Simulation summary

## Ru(CH3C(CH2)CC(CH2)CH3) adsorbate on the Ru(10-11) slab
rev-vdW-DF2 results
length of the longest C-C bond within the adsorbed species: 1.52 Å

## Ir(acac)3 adsorbed on Ir(111) precovered with 3.7 NH per nm², 1.61 nm² cell, acac: acetylacetonate
rev-vdW-DF2 results
remark: the search may have missed a lower arrangement of the layer
length of the longest C-C bond within the adsorbed species: 1.51 Å
longest intra-adsorbate Ir-O bond length: 2.03 Å
longest intra-adsorbate C-O bond length: 1.29 Å

## SiCl3N(C(CH3)(NCH(CH3)2))(CH(CH3)2) adsorbed on the Si-terminated NiSi2(111) surface
rev-vdW-DF2 results
remark: a lower, chelated state may have been missed
length of the longest C-C bond within the adsorbed species: 1.53 Å
longest intra-adsorbate C-N bond length: 1.51 Å
r(N–Si) within the adsorbate: 1.72 Å
longest intra-adsorbate Si-Cl bond length: 2.06 Å

## cyclo[CH(SiH2)CHCHCHCH] adsorbed on Ru/Si-terminated CsCl-type RuSi(110)
rev-vdW-DF2 results
length of the longest C-C bond within the adsorbed species: 1.52 Å

## cyclic surface species [CH(SiH)CHCHCHCH] on the Si termination of TaSi2(10-12)
rev-vdW-DF2 results
length of the longest C-C bond within the adsorbed species: 1.56 Å

## CH3CH2CH2CH3 adsorbed on the (131) surface of C54-phase TiSi2 with mixed Si/Ti termination (lattice parameters a < b < c)
rev-vdW-DF2 results
length of the longest C-C bond within the adsorbed species: 1.54 Å

## SiH3N(C(CH3)(NCH(CH3)2))(CH(CH3)2) on Co(0001)
rev-vdW-DF2 results
remark: some starts fell apart, so it may be short-lived
length of the longest C-C bond within the adsorbed species: 1.53 Å
longest intra-adsorbate C-N bond length: 1.49 Å
r(N–Si) within the adsorbate: 1.76 Å
r(Si–H) within the adsorbate: 1.49 Å